Computed values

| Formula | Space group | System | Theory | Remark | Result |
|---|---|---|---|---|---|
| BaLa2 | I4/mmm | - | DFT-r2SCAN | - | quadrupole coupling size (La) 11.5 MHz; highest NQR line (La) 2.34 MHz |
| cubic Laves phase YNi2(110) grown on monoclinic NbSe3(001) | - | - | r²SCAN+rVV10 | - | work of separation 2.31 J/m²; shortest distance across 2.25 Å; contact potential -1.27 eV |
| Sc2OsTl | P4/mmm | osmium-189 Mössbauer spectra | DFT-r2SCAN | - | quadrupole coupling (Os) 14.79 mm/s; field gradient Vzz (Os) 20.8 ×10²¹ V/m²; field gradient's asymmetry (Os) 0.00 |
| WNi2Pt | Pnma | - | DFT-r2SCAN | - | field gradient Vzz (Pt) -2.86 ×10²¹ V/m²; field gradient's asymmetry (Pt) 0.57 |
| V2O5 | P-1 | - | DFT-r2SCAN | - | electron polaron mass 9.9 m_e |
| TaVIrPt | Pmmm | - | DFT-r2SCAN | - | field gradient Vzz (Ta) 4.86 ×10²¹ V/m²; field gradient's asymmetry (Ta) 0.76; quadrupole coupling size (Ta) 373 MHz; field gradient's asymmetry (V) 0.41 |
| Ti3Pd4Sb4 | I-42m | - | DFT-r2SCAN | - | largest Pockels coefficient 0.04 pm/V; largest n3r 3.62 pm/V; largest n3r over the permittivity along the field 0.15 pm/V |
| TiV4Fe5 | P4/mmm | - | r²SCAN+SOC | - | magnetic anisotropy constant -0.032 MJ/m³; magnetic anisotropy energy -0.0029 meV per magnetic atom |
| film of cubic SiGe(110) on pyroxene-type BiGaO3(001) | - | - | r²SCAN+rVV10 with HSE06 band edges | this method missed its lab check | conduction offset (film less substrate) 0.22 eV |
| amorphous As20In18Se62 | - | - | DFT-r2SCAN | - | static dielectric constant 13.919 |
| BeTe | F-43m | I on Te's site | DFT-HSE06 | further charges may be stable | transition level above valence band (+1/-1) 2.61 eV; transition level below conduction band (+1/-1) 0.09 eV |
| CsAu(NH3) | C2/c | - | DFT-r2SCAN | - | field gradient Vzz (Au) 16.9 ×10²¹ V/m²; field gradient's asymmetry (Au) 0.65 |
| fcc Co(100) grown on orthorhombic Bi2SiO5(100) | - | - | r²SCAN+rVV10 | this method failed a lab check: work of separation | work of separation 1.79 J/m² |
| BaHgGa2Cl8 | R-3 | - | r²SCAN+rVV10 | - | field gradient Vzz (Hg) -0.72 ×10²¹ V/m²; field gradient's asymmetry (Hg) 0.00 |
| CrFeRu2 | P4/mmm | - | r²SCAN+SOC | - | orbital moments (spins along c, Fe) 0.056 μB; orbital moments (spins along c, Ru) 0.029 μB; orbital moments (spins along a, Fe) 0.065 μB; orbital moments (spins along a, Ru) 0.019 μB |
| Hg3MnTe4 | P-43m | - | r²SCAN+rVV10 | - | field gradient Vzz (Hg) 2.66 ×10²¹ V/m²; field gradient's asymmetry (Hg) 0.00; quadrupole coupling size (Hg) 24.8 MHz; highest NQR line (Hg) 12.4 MHz |
| La6RuIrAu2 | P21/c | - | DFT-r2SCAN | - | quadrupole coupling size (Ir) 201 MHz; highest NQR line (Ir) 106 MHz; field gradient Vzz (Au) -9.68 ×10²¹ V/m²; field gradient's asymmetry (Au) 0.61; quadrupole coupling size (Au) 128 MHz; highest NQR line (Au) 67.9 MHz |
| Er4Os7Ge6 | Im-3m | osmium-189 Mössbauer spectra | DFT-r2SCAN | - | mean isomer shift against a source of ¹⁸⁹Ir 0.08 mm/s |
| ScNiPdAu | I-4m2 | - | DFT-r2SCAN | - | field gradient Vzz (Au) -25.4 ×10²¹ V/m²; field gradient's asymmetry (Au) 0.00; quadrupole coupling size (Au) 336 MHz; highest NQR line (Au) 168 MHz |
| MnPd4Au | Cmmm | - | r²SCAN+SOC | - | orbital moments (spins along a, Mn) 0.017 μB; orbital moments (spins along b, Mn) 0.012 μB |
| V5Sb4 | I4/m | - | r²SCAN+SOC | - | orbital moments (spins along c, Sb) 0.004 μB; orbital moments (spins along a, Sb) 0.001 μB |
| tetragonal scheelite BiVO4 | I41/a | Pb-for-Bi substitution (Pb_Bi), Δμ at the growth limit of lowest defect ΔH_f | r²SCAN with HSE06 band edges | - | formation energy with Fermi level at valence band top (charge +1) 0.16 eV |
| PtSi3As2 | P1 | - | r²SCAN+SOC | The undoped crystal's own electrons and holes change the coefficient by 10 μV/K or more up to 10¹⁸ per cm³ at 600 K and up to 10¹⁹ at 900 K, and the second set's often at heavier doping and lower temperature too. Those values, of which some even have their sign reversed, hang on the gap, and on giving electrons and holes the same relaxation time. r2SCAN usually makes a gap too narrow. HSE06 gives these bands a gap of 0.76 eV | undoped Seebeck coefficient (best conducting, 300 K) -347 μV/K; undoped Seebeck coefficient (third, 300 K) 68 μV/K |
| YPt2GaAl | I-4m2 | - | DFT-r2SCAN | - | field gradient Vzz (Pt) -16.4 ×10²¹ V/m²; field gradient's asymmetry (Pt) 0.12 |
| CaAg2F6 | P-1 | - | r²SCAN+rVV10 | - | electron density of states mass 21 m_e; effective density of conduction states at 300 K 2.3e+21 per cm³; distance to the next conduction band of its spin 0.00 eV; hole mass 7.0 m_e; hole density of states mass 11 m_e; effective density of valence states at 300 K 9e+20 per cm³ |
| Co4MnS8 | C2/m | - | DFT-r2SCAN | - | Curie temperature 157 K; mean field temperature 184 K; Curie Weiss temperature 184 K; magnon bandwidth 47 meV; spin wave stiffness 300 meV Å²; exchange stiffness 2.0 pJ/m |
| orthorhombic Ca2Si(001) grown on tetragonal HfO2(001) | - | - | r²SCAN+rVV10 | - | interface dipole -1.49 eV |
| Cs3MnF7 | P4/mbm | - | r²SCAN+SOC | - | orbital moments (spins along a, Mn) -0.016 μB |
| WAl5 | P6322 | holes | HSE06+SOC | - | highest power factor over relaxation time (300 K) 0.027 ×10¹⁰ W/(m K² s) |
| CoMnP2O7 | P1 | at 300 K | r²SCAN+U | - | four phonon percent of heat carrying phonons scattering 31 |
| Li7NbO6 | R3 | Cl on O's site, site 9b at 0.05 0.35 0.93, in the growth that favours it most | r²SCAN with HSE06 band edges | further charges may be stable; The perfect crystal gains by a distortion that a defect or a carrier set off in another calculation, so it is probably unstable at 0 K, and these numbers are for the undistorted form | formation energy with Fermi level in mid gap 0.50 eV |
| C6H10N3O6PZn | P-1 | p-type carriers | r²SCAN+SOC | The holes are so heavy that they may hop rather than move in bands, which the calculation assumes | highest power factor over relaxation time (300 K) 2.5 ×10¹⁰ W/(m K² s); highest power factor over relaxation time (600 K) 2.1 ×10¹⁰ W/(m K² s); highest power factor over relaxation time (900 K) 1.8 ×10¹⁰ W/(m K² s) |